Simulation summary

The (010) surface of Pb4SnS5 (space group Immm) (11.6 Å film) was studied in r2SCAN, where its avg. NN distance r$_{NN}$ equals 2.675 angstrom, its vertical distance between the film's topmost and bottommost nuclei equals 9.090 angstrom and its smallest interatomic separation equals 2.550 angstrom. Within PBE, the (11$\bar{2}$0) surface plane of ZnHgCdS$_3$ (space group P3m1) (8.2 Å thick film) is found to have an avg. NN distance r$_{NN}$ of 2.411 angstrom, a vertical distance between the film's topmost and bottommost nuclei of 6.742 angstrom and a smallest interatomic separation of 2.295 angstrom. Within PBEsol, the (100) surface plane of ScBSe$_3$ (space group I$\bar{4}$m2) (3.6 Å thick film) is found to have an avg. NN distance r$_{NN}$ of 2.147 angstrom, a vertical distance between the film's topmost and bottommost nuclei of 4.801 angstrom and a smallest interatomic separation of 1.875 angstrom. The (11$\bar{2}$0) surface plane of PdLi (space group P$\bar{6}$m2) (5.5 Å thick film) was studied in PBEsol, where its avg. NN distance r$_{NN}$ equals 2.588 angstrom, its vertical distance between the film's topmost and bottommost nuclei equals 4.746 angstrom and its smallest interatomic separation equals 2.522 angstrom. Within PBE, the (001) surface of tetragonal WSi2 (space group I4/mmm) (15.7 Å film) is found to have an avg. NN distance r$_{NN}$ of 2.585 angstrom, a vertical distance between the film's topmost and bottommost nuclei of 14.30 angstrom and a smallest interatomic separation of 2.550 angstrom. The (11-20) surface of In2AlP2Sb (space group P-3m1) (5.7 Å film) was studied in r2SCAN, where its avg. NN distance r$_{NN}$ equals 2.604 angstrom, its vertical distance between the film's topmost and bottommost nuclei equals 4.250 angstrom and its smallest interatomic separation equals 2.413 angstrom. The (100) surface plane of ZnNiCaP$_2$ (space group I$\bar{4}$m2) (7.7 Å thick film) was studied in PBEsol, where its avg. NN distance r$_{NN}$ equals 2.388 angstrom, its vertical distance between the film's topmost and bottommost nuclei equals 6.415 angstrom and its smallest interatomic separation equals 2.218 angstrom. Within PBE, the (11-20) surface of NiFe (space group R-3m) (5.0 Å film) is found to have an avg. NN distance r$_{NN}$ of 2.431 angstrom, a vertical distance between the film's topmost and bottommost nuclei of 3.711 angstrom and a smallest interatomic separation of 2.405 angstrom. The (001) surface plane of CoIr (space group C2/m) (8.6 Å thick film) was studied in PBEsol, where its avg. NN distance r$_{NN}$ equals 2.482 angstrom, its vertical distance between the film's topmost and bottommost nuclei equals 7.256 angstrom and its smallest interatomic separation equals 2.444 angstrom. The (100) surface plane of HfGeO$_4$ (space group Cmmm) (6.5 Å thick film) was studied in LDA, where its avg. NN distance r$_{NN}$ equals 1.870 angstrom, its vertical distance between the film's topmost and bottommost nuclei equals 6.217 angstrom and its smallest interatomic separation equals 1.752 angstrom. Within PBEsol, the (010) surface plane of FeB-type NiY (6.1 Å thick film) is found to have an avg. NN distance r$_{NN}$ of 2.580 angstrom, a vertical distance between the film's topmost and bottommost nuclei of 3.967 angstrom and a smallest interatomic separation of 2.402 angstrom. Within r2SCAN, the (100) surface plane of B$_3$NP$_2$ (space group Imm2) (9.0 Å thick film) is found to have an avg. NN distance r$_{NN}$ of 1.668 angstrom, a vertical distance between the film's topmost and bottommost nuclei of 7.879 angstrom and a smallest interatomic separation of 1.450 angstrom. The (001) surface plane of rock-salt HfN (9.1 Å thick film) was studied in PBE, where its avg. NN distance r$_{NN}$ equals 2.205 angstrom, its vertical distance between the film's topmost and bottommost nuclei equals 6.921 angstrom and its smallest interatomic separation equals 2.133 angstrom. Within r2SCAN, the (11$\bar{2}$0) surface plane of AlIn$_2$As$_2$Sb (space group P3m1) (6.5 Å thick film) is found to have an avg. NN distance r$_{NN}$ of 2.590 angstrom, a vertical distance between the film's topmost and bottommost nuclei of 5.260 angstrom and a smallest interatomic separation of 2.456 angstrom. The (010) surface of InGaAlAs3 (space group Imm2) (8.2 Å film) was studied in PBEsol, where its avg. NN distance r$_{NN}$ equals 2.481 angstrom, its vertical distance between the film's topmost and bottommost nuclei equals 6.785 angstrom and its smallest interatomic separation equals 2.429 angstrom. The (110) surface plane of CsCl-type CuY (14.7 Å thick film) was studied in PBE, where its avg. NN distance r$_{NN}$ equals 2.890 angstrom, its vertical distance between the film's topmost and bottommost nuclei equals 12.42 angstrom and its smallest interatomic separation equals 2.840 angstrom. Within PBEsol, the (001) surface of TiSiGe (space group P2/c) (6.0 Å film) is found to have an avg. NN distance r$_{NN}$ of 2.501 angstrom, a vertical distance between the film's topmost and bottommost nuclei of 5.172 angstrom and a smallest interatomic separation of 2.445 angstrom. Within PBEsol, the (001) surface of MnS2 (space group Pa-3) (5.4 Å film) is found to have an avg. NN distance r$_{NN}$ of 2.210 angstrom, a vertical distance between the film's topmost and bottommost nuclei of 4.244 angstrom and a smallest interatomic separation of 2.207 angstrom. Within PBE+D3(BJ), an atomically thin sheet of GaYSe$_3$ (space group P3m1) (1 layer thick) is found to have an avg. NN distance r$_{NN}$ of 2.532 angstrom, a vertical distance between the top and bottom atoms of 6.615 angstrom and a lattice parameter along the a axis of 4.003 angstrom. Within PBEsol, the (010) surface plane of S-phase Al$_2$CuMg (9.2 Å thick film) is found to have an avg. NN distance r$_{NN}$ of 2.535 angstrom, a vertical distance between the film's topmost and bottommost nuclei of 7.863 angstrom and a smallest interatomic separation of 2.475 angstrom. The (010) surface plane of NiCoSi$_2$ (space group Pmc2$_1$) (11.5 Å thick film) was studied in PBEsol, where its avg. NN distance r$_{NN}$ equals 2.235 angstrom, its vertical distance between the film's topmost and bottommost nuclei equals 10.54 angstrom and its smallest interatomic separation equals 2.190 angstrom. Within PBE+D3(BJ), a sheet of GaSbSe2Te (space group R3m) (1 layer) is found to have an avg. NN distance r$_{NN}$ of 2.728 angstrom, a vertical distance between the top and bottom atoms of 6.769 angstrom and a lattice parameter along the a axis of 3.940 angstrom. Within LDA, the (11-20) surface of HfTaN2 (space group P-6m2) (7.5 Å film) is found to have an avg. NN distance r$_{NN}$ of 2.096 angstrom, a vertical distance between the film's topmost and bottommost nuclei of 6.003 angstrom and a smallest interatomic separation of 1.999 angstrom. Within PBEsol, the (11$\bar{2}$0) surface plane of ordered PbS$_{0.2}$Se$_{0.4}$Te$_{0.4}$ (space group R3m) (8.8 Å thick film) is found to have an avg. NN distance r$_{NN}$ of 2.857 angstrom, a vertical distance between the film's topmost and bottommost nuclei of 6.995 angstrom and a smallest interatomic separation of 2.734 angstrom. The (11$\bar{2}$0) surface plane of ordered InP$_{0.5}$As$_{0.5}$ (space group R3m) (10.7 Å thick film) was studied in PBE, where its avg. NN distance r$_{NN}$ equals 2.589 angstrom, its vertical distance between the film's topmost and bottommost nuclei equals 9.249 angstrom and its smallest interatomic separation equals 2.541 angstrom. Within PBE, the (110) surface of VFeSb (space group F-43m) (10.2 Å film) (remark: doubtful) is found to have an avg. NN distance r$_{NN}$ of 2.392 angstrom, a vertical distance between the film's topmost and bottommost nuclei of 8.680 angstrom and a smallest interatomic separation of 2.225 angstrom. Within PBEsol, the (11$\bar{2}$0) surface plane of YCuOS (space group R3m) (7.6 Å thick film) is found to have an avg. NN distance r$_{NN}$ of 2.138 angstrom, a vertical distance between the film's topmost and bottommost nuclei of 6.594 angstrom and a smallest interatomic separation of 2.031 angstrom. The (11$\bar{2}$0) surface plane of Ti$_4$CN$_3$ (space group R$\bar{3}$m) (6.0 Å thick film) was studied in r2SCAN, where its avg. NN distance r$_{NN}$ equals 2.007 angstrom, its vertical distance between the film's topmost and bottommost nuclei equals 4.594 angstrom and its smallest interatomic separation equals 1.980 angstrom. Within r2SCAN, the (100) surface plane of Ga$_2$InSb$_3$ (space group I$\bar{4}$m2) (8.8 Å thick film) is found to have an avg. NN distance r$_{NN}$ of 2.684 angstrom, a vertical distance between the film's topmost and bottommost nuclei of 7.316 angstrom and a smallest interatomic separation of 2.632 angstrom. A sheet of Mn2P2S3Te3 (space group Cm) (1 layer) was studied in rev-vdW-DF2, where its avg. NN distance r$_{NN}$ equals 2.316 angstrom, its vertical distance between the top and bottom atoms equals 3.335 angstrom and its lattice parameter along the a axis equals 6.383 angstrom. Within r2SCAN, the (10$\bar{1}$1) surface plane of hexagonal La$_2$O$_2$S (12.4 Å thick film) is found to have an avg. NN distance r$_{NN}$ of 2.496 angstrom, a vertical distance between the film's topmost and bottommost nuclei of 10.78 angstrom and a smallest interatomic separation of 2.307 angstrom. Within r2SCAN, a sheet of W3Se4S2 is found to have an avg. NN distance r$_{NN}$ of 2.464 angstrom, a vertical distance between the top and bottom atoms of 3.426 angstrom, a lattice parameter along the a axis of 5.661 angstrom, an average distance from S to its 3 nearest neighbors of 2.405 angstrom and an average distance from Se to its 3 nearest neighbors of 2.539 angstrom.